AgScSnS4 (Imma) by r²SCAN → heat of formation -1.04 eV per atom
Ag2FeO8RbV2 (P-3, No. 147) by r2SCAN+U → heat of formation -1.84 eV per atom
BaHfO6SnSr (F-43m, No. 216) by r²SCAN → heat of formation -3.06 eV per atom
MgNiO2 (R-3m, No. 166) by r2SCAN+U → heat of formation -2.14 eV per atom